First-principles data

β-Si3N4(0001) with 6.0 NH2 and 6.0 NH per nm², band of the rock of NH2 bonded to Hf (one mode per cell) at the reacting site before the step N-H* + N-Hf(NH2)3* → (N)2Hf(NH2)2* + NH3 (earlier: HfCl4 binds at N-H and loses Cl as HCl, then NH3 replaces the grafted group's Cl with NH2, releasing HCl (three times)), 1.5 nm² cell; rev-vdW-DF2 (remark: such values missed their lab check in r2SCAN+rVV10; less sure, as it couples to atoms that were held); harmonic wavenumber: 620 cm-1
BaF2(111) slab, reaction Ba* + 2 F* + 2 Ga(NMe2)3(g) → Ba vacancy + Ba(NMe2)2(g) + 2 GaF(NMe2)2(g) at a top Ba atom (originally bonded to 7 F), 1.48 nm² cell; r2SCAN+rVV10 (remark: this method missed its lab check on which materials etch); overall reaction energy per atom removed: 7.93 eV
the reaction Al(N(CH3)2)F* → AlF* + N(CH3)2* on Al/Ru-terminated RuAl(110); harmonic transition-state theory on r2SCAN+rVV10//rev-vdW-DF2 (remark: the same calculation in rev-vdW-DF2 missed its lab check on barriers; the slab's lower magnetic state isn't used); log10 of the forward rate constant in s⁻¹ (200 °C): 8.1; log10 of the forward rate constant in s⁻¹ (300 °C): 8.8; log10 of the forward rate constant in s⁻¹ (400 °C): 9.3; log10 of the backward rate constant in s⁻¹ (300 °C, per site at unit coverages): 10.8
C-type Y2O3, Ge-vacancy pair (GeY–VO), charge 0, spin 1/2, on the Y site with 6 O at a mean 2.28 Å, about C1 symmetry, nucleus: Y with 5 O at 2.17 to 2.31 Å, 3.71 Å from the atom with the most spin; r2SCAN on HSE06 geometries (remark: this charge is never the stable one; the isotropic part lacks core polarization); isotropic ⁸⁹Y hyperfine coupling a: -25.3 MHz; axial ⁸⁹Y hyperfine coupling b (A∥ = a + 2b): -3.23 MHz
4H-SiC (P63mc), Al on Si's site next to B on Si's site, 4H polytype, charge -1, spin 1/2, on the hexagonal site of Si and the quasi-cubic site of Si, about Cs symmetry, nucleus: Al with 4 C at 1.97 to 2.02 Å, part of the defect, 3.13 Å from the atom with the most spin; r2SCAN on HSE06 geometries; quadrupole coupling eQVzz/h of ²⁷Al: -3.22 MHz; net spin on the atom (in its Voronoi cell): 0.007 electrons
zinc-blende GaP (F-43m), Pt on Ga's site, net spin 1 μB at charge 0 and 0 μB at charge -1; r²SCAN (remark: the spin is unsure; a lower electronic state was found; such values missed their lab check); relaxation energy (charge 0, from the geometry of charge -1): 0.18 eV; Huang Rhys factor (charge 0, from the geometry of charge -1): 13; effective phonon energy (charge 0, along the 0/-1 configuration coordinate): 13 meV; relaxation energy (charge -1, from the geometry of charge 0): 0.16 eV; Huang Rhys factor (charge -1, from the geometry of charge 0): 12; effective phonon energy (charge -1, along the 0/-1 configuration coordinate): 12 meV
reaction H2* → 2 H* on Al-terminated Al3Ta(110) precovered with 3.6 N(CH3)2 per nm², 1.4 nm² cell; harmonic transition-state theory on RPBE//rev-vdW-DF2 (remark: the saddle is mainly another motion than the bond's breaking); log10 of the forward rate constant in s⁻¹ (200 °C): -0.7; log10 of the forward rate constant in s⁻¹ (300 °C): 1.3; log10 of the forward rate constant in s⁻¹ (400 °C): 2.7; log10 of the backward rate constant in s⁻¹ (300 °C, per site at unit coverages): 1.0; log10 of the reaction probability per collision from the gas (300 °C, if the layer doesn't block it): -11.2
otherwise H-terminated Si(001)-2×1, band of the symmetric Ge-H stretch of GeH2 bonded to two Ge (one mode per cell) at the reacting site after the step Ge2H6(g) → Ge2H5* + H* (at the two atoms of one dimer (bare Si and bare Ge)), 2.4 nm² cell; GGA-PBEsol (remark: not checked against measurements; the product may have lower forms); infrared intensity (per cell, field normal to the surface): 13 km/mol
gaseous AlMe2(NMe2), name: (dimethylamido)dimethylaluminium; binary-encounter-Bethe (BEB) theory on G0W0 levels//ωB97X-D3(BJ) (remark: not checked against measurements); total electron-impact ionization cross section at 70 eV: 18.5 Å²; total electron-impact ionization cross section at 100 eV: 17.7 Å²; total electron-impact ionization cross section at 200 eV: 13.8 Å²; total electron-impact ionization cross section at 500 eV: 7.92 Å²; total electron-impact ionization cross section at 1000 eV: 4.76 Å²
a-In–Ga–Zn–O with cation ratio In:Ga:Zn = 3:2:1, Zn atom (bonded to 4 O; 2.35 Å from the defect) at an O vacancy holding one H (charge -1; as H on metal; the missing O was bonded to 2 In, 1 Ga and 1 Zn; nearest metals Ga at 2.1 Å, In at 2.1 Å, Zn at 2.5 Å, In at 2.5 Å and In at 3.6 Å); r²SCAN (remark: such values missed their lab check; a learned potential made the glass; metals trap two of the electrons, and in HSE06 such forms are almost never as stable as charge +1; includes a lasting rearrangement of the glass; the sign means little, as η is near 1); quadrupole coupling C_Q of ⁶⁷Zn: 17.1 MHz; field-gradient asymmetry η: 0.99
Ru(0001) with 1 ML of H in fcc sites, Hf atom (in a molecule with no bond to the surface; bonded to 4 O) of intact adsorbed Hf(OMe)4, coverage 0.99 per nm²; r2SCAN+rVV10; shortest bond length Hf-O: 1.90 Å; longest bond length Hf-O: 1.93 Å; height above the adsorbate-free surface's top heavy atom: 4.0 Å
MgO (Fm-3m), Li on Mg's site next to Na on Mg's site, in its lowest form at each charge; HSEsol (remark: the pair may not be bound; not checked against measurements); transition level above valence band (-1/-2): 0.98 eV; pressure coefficient of the transition level's height above the valence band (-1/-2): 9 meV/GPa; pressure coefficient of the transition level's depth below the conduction band (-1/-2): 54 meV/GPa
C-type Sc2O3, F-Mg pair (FO–MgSc), charge 0, on the Sc site with 6 O at 2.12 Å, atom: Sc with 5 O at 2.05 to 2.15 Å and 1 F at 2.17 Å, 2.2 Å from the defect; PBEsol ΔSCF on r2SCAN geometries (remark: such values missed their lab check, which had only other elements); core-level Sc 2p binding-energy shift (relative to the same site in the perfect crystal): 0.19 eV; core-level Sc 2p binding-energy shift (relative to the mean over Sc's sites in the perfect crystal): 0.17 eV
N on O's site near the interface of Al2O3 on GaN(0001), 4.7 Å into the amorphous Al2O3 from interface 1, the Ga face, (0001), of GaN against Al2O3, at a site bonded to 3 Al; TASK (remark: one site in one model; the same calculation in HSE06 missed its lab check); effective correlation energy U (charge 0): 0.88 eV
interstitial Zn near the a-SiO2/a-InGaZnO4 interface in structure model 2, 0.7 Å into the amorphous SiO2 from interface 1, bonded to 4 O at charge +2, bonded to 4 O at charge 0, Fermi level at the VBM of amorphous InGaZnO4, against hcp Zn; HISS (remark: one site in one model; includes a wider rearrangement of the stack; a hybrid's energy for a metal is a doubtful reference; not checked against measurements); formation energy (charge +2): -6.65 eV; formation energy (charge 0): -0.01 eV
TiRu (Pm-3m), vacancy-mediated migration of Ga, on Ti's site, paired with a vacancy of Ti; PBEsol on r2SCAN geometries (remark: not checked against measurements; an upper bound; activation energies built on it missed their lab check); migration barrier (in all three dimensions): 2.69 eV; top of the highest hop in which the guest moves (above the lowest guest-vacancy pair): 2.02 eV
hydroxylated (101) surface of α-cristobalite SiO2 with 4.9 single silanol groups nm⁻², etch step (*NH)3SiF + HF(g) + HF(g) → (*NH)2SiF2 + *NH2 + HF(g) (HF breaking the Si-N back bond, with a second HF as the proton's relay; NH in place of three of the site's O neighbours), 1.63 nm² cell; RPBE//r2SCAN+rVV10 (remark: r2SCAN+rVV10 missed its lab check on barriers; a higher saddle may lie on the way; the saddle covers only a later part of the step; the saddle covers only part of the step); reverse barrier (from the adsorbed products): 0.08 eV
Ge dangling bond (backed by three Si) with added F near the interface of SiO2 on relaxed Si0.75Ge0.25(001), 0.6 Å into the Si0.75Ge0.25 from interface 2; r²SCAN (remark: one site in one model; the site was built around H, so may be tight; a lower structure may be missing; not checked against measurements); passivation reaction energy (negative if exothermic) exchanging atoms with F2 molecules (Fermi level at mid-gap of Si0.75Ge0.25): -3.81 eV; passivation reaction energy (negative if exothermic) from HF, releasing 1/2 H2 (Fermi level at mid-gap of Si0.75Ge0.25): -0.99 eV
sinoite (Si2N2O), Mn incorporated on the Si sublattice (MnSi), charge -2, spin 5/2, about C1 symmetry, nucleus: Si with 1 O at 1.56 Å and 3 N at 1.75 Å, 3.13 Å from the atom with the most spin; HSE; net spin on the atom (in its Voronoi cell): 0.012 electrons; net s spin on the atom (in its PAW sphere): 0.003 electrons; net p spin on the atom (in its PAW sphere): 0.005 electrons; net d spin on the atom (in its PAW sphere): 0.004 electrons
a-In–Ga–Zn–O with cation ratio In:Ga:Zn = 3:1:1, In atom (bonded to 5 O; 3.31 Å from the defect) at interstitial H (charge -1; as H on metal; nearest metals In at 1.8 Å, In at 1.9 Å, In at 3.1 Å, In at 3.3 Å and Ga at 3.4 Å); r²SCAN (remark: such values missed their lab check, which had only other elements; a learned potential made the glass; usually not the lowest form at this charge); quadrupole coupling C_Q of ¹¹⁵In: 230 MHz; field-gradient asymmetry η: 0.21
AlNi (Pm-3m), vacancy-mediated migration of Nb, on Ni's site, paired with a vacancy of Ni, rich limits set by the pure elements or spontaneous vacancies, ignoring other compounds; PBEsol on r2SCAN geometries (remark: the same calculation in r2SCAN missed its lab check; an upper bound; diffusion in real samples may be far faster); activation energy of diffusion with equilibrium vacancies (Ni-rich): 3.63 eV; activation energy of diffusion with equilibrium vacancies (Al-rich): 2.51 eV
a-In–Ga–Zn–O with cation ratio In:Ga:Zn = 2:1:3, H atom (neighbours Zn at 1.87 Å (which has 4 O), In at 1.88 Å (5 O), Zn at 2.08 Å (4 O), Zn at 2.17 Å (4 O); nearest O at 2.35 and 2.40 Å) at interstitial H (charge -1; as H on metal; nearest metals Zn at 1.9 Å, In at 1.9 Å, Zn at 2.1 Å, Zn at 2.2 Å and In at 3.4 Å); r²SCAN (remark: such values missed their lab check, which had only other elements; a learned potential made the glass; usually not the lowest form at this charge; includes a lasting rearrangement of the glass); quadrupole coupling C_Q of ²H: -0.026 MHz; field-gradient asymmetry η: 0.75
single-layer Al2Se3 with an α-In2Se3-type structure, uniform polarization reversal at fixed lattice; HSE06 on r2SCAN+rVV10 geometries (remark: not checked against measurements; not at this method's own saddle); switching barrier: 139.08 meV per 5-atom cell
single Au adatom at a close-packed step of W(110); GGA-PBEsol (remark: the same calculation in r2SCAN+rVV10 missed its lab check on barriers); hopping barrier on the upper terrace: 0.258 eV; hopping barrier along the step's foot: 0.279 eV; barrier for descending the step by a hop, from its upper edge: 0.262 eV; Ehrlich-Schwoebel barrier by a hop (descent saddle less terrace saddle): 0.010 eV